Computed values

1. B2H6/NH-terminated TiN(111), NH filling the next N layer, undissociated, 1.08 molecules/nm²: rev-vdW-DF2 (remark: not checked against measurements; an idealized termination) adsorbate binding energy Eb (more negative = stronger binding) -0.28 eV
2. tBuOH adsorbed on amorphous Al2O3 with 7.2 OH per nm², undissociated, 0.90 molecules/nm²: ωB97M-V//r2SCAN+rVV10 (remark: not checked against measurements; one small patch, and a learned potential made the glass; the surface is metastable, as it has a lower form) adsorbate binding energy Eb (more negative = stronger binding) -1.24 eV